Computed values

Compound	System	Method	Remark	Base-10 logarithm of the per-site reverse rate constant in s⁻¹ at 300 °C and unit coverages
HI* → H* + I* on O-precovered Mo(110) (10.7 O/nm²)	periodic surface cell of 1.12 square nanometres	harmonic transition-state theory on optB88-vdW//rev-vdW-DF2	the same calculation in rev-vdW-DF2 missed its lab check on clean surfaces' barriers; the layer rearranges into a lower form than its reference; the layer has a lower arrangement that the search missed; the saddle is mainly another motion than the bond's breaking	-3.4